| Compound | System | Functional | Remark | Result |
|---|---|---|---|---|
| Sc–I pair (neutral atoms, isolated) | lowest electronic state found, classical scattering by the repulsive part of the potential, by centre-of-mass energy | scalar-relativistic r2SCAN | not checked against measurements | transport cross section at 100 eV 4.97 Å²; transport cross section at 300 eV 2.96 Å²; transport cross section at 1000 eV 1.48 Å²; transport cross section at 3000 eV 0.743 Å² |
| Si–I pair (neutral atoms, isolated) | lowest electronic state found, classical scattering by the repulsive part of the potential, by centre-of-mass energy | scalar-relativistic Hartree-Fock | not checked against measurements | transport cross section at 100 eV 4.46 Å²; transport cross section at 300 eV 2.55 Å²; transport cross section at 1000 eV 1.29 Å²; transport cross section at 3000 eV 0.606 Å² |
| Mg–Cu pair (neutral atoms, isolated) | lowest electronic state found, classical scattering by the repulsive part of the potential, by centre-of-mass energy | scalar-relativistic MP2 | not checked against measurements | transport cross section at 100 eV 2.82 Å²; transport cross section at 300 eV 1.68 Å²; transport cross section at 1000 eV 0.802 Å²; transport cross section at 3000 eV 0.367 Å² |
| B–La pair (neutral atoms, isolated) | lowest electronic state found, classical scattering by the repulsive part of the potential, by centre-of-mass energy | scalar-relativistic CCSD(T) | not checked against measurements; less sure, as one determinant describes the pair poorly | transport cross section at 1000 eV 0.729 Å²; transport cross section at 3000 eV 0.310 Å² |
| an isolated pair of neutral Ga and Br atoms | lowest electronic state found, classical scattering by the repulsive part of the potential, by centre-of-mass energy | scalar-relativistic ωB97M-V | not checked against measurements | transport cross section at 100 eV 3.93 Å²; transport cross section at 300 eV 2.44 Å²; transport cross section at 1000 eV 1.37 Å²; transport cross section at 3000 eV 0.709 Å² |
| Ti–Hf pair (neutral atoms, isolated) | lowest electronic state found, classical scattering by the repulsive part of the potential, by centre-of-mass energy | scalar-relativistic PBE0 | not checked against measurements | transport cross section at 100 eV 4.01 Å²; transport cross section at 300 eV 2.57 Å²; transport cross section at 1000 eV 1.45 Å²; transport cross section at 3000 eV 0.777 Å² |
| an isolated pair of neutral Ga and Au atoms | lowest electronic state found, classical scattering by the repulsive part of the potential, by centre-of-mass energy | scalar-relativistic ωB97M-V | not checked against measurements | transport cross section at 100 eV 4.73 Å²; transport cross section at 300 eV 3.07 Å²; transport cross section at 1000 eV 1.72 Å²; transport cross section at 3000 eV 0.963 Å² |
| H–Nb pair (neutral atoms, isolated) | lowest electronic state found, classical scattering by the repulsive part of the potential, by centre-of-mass energy | scalar-relativistic Hartree-Fock | not checked against measurements | transport cross section at 100 eV 1.11 Å²; transport cross section at 300 eV 0.510 Å²; transport cross section at 1000 eV 0.169 Å²; transport cross section at 3000 eV 0.0531 Å² |
| Sc–Sb pair (neutral atoms, isolated) | lowest electronic state found, classical scattering by the repulsive part of the potential, by centre-of-mass energy | scalar-relativistic CCSD(T) | not checked against measurements | transport cross section at 100 eV 4.79 Å²; transport cross section at 300 eV 2.85 Å²; transport cross section at 1000 eV 1.45 Å²; transport cross section at 3000 eV 0.731 Å² |
| Be–Au pair (neutral atoms, isolated) | lowest electronic state found, classical scattering by the repulsive part of the potential, by centre-of-mass energy | scalar-relativistic LDA | not checked against measurements | transport cross section at 100 eV 2.48 Å²; transport cross section at 300 eV 1.41 Å²; transport cross section at 1000 eV 0.656 Å²; transport cross section at 3000 eV 0.290 Å² |
| Sc–Xe pair (neutral atoms, isolated) | lowest electronic state found, classical scattering by the repulsive part of the potential, by centre-of-mass energy | scalar-relativistic Hartree-Fock | not checked against measurements | transport cross section at 100 eV 5.31 Å²; transport cross section at 300 eV 3.07 Å²; transport cross section at 1000 eV 1.51 Å²; transport cross section at 3000 eV 0.752 Å² |
| He–Sr pair (neutral atoms, isolated) | lowest electronic state found, classical scattering by the repulsive part of the potential, by centre-of-mass energy | scalar-relativistic MP2 | not checked against measurements | transport cross section at 100 eV 1.71 Å²; transport cross section at 300 eV 0.811 Å²; transport cross section at 1000 eV 0.299 Å²; transport cross section at 3000 eV 0.103 Å² |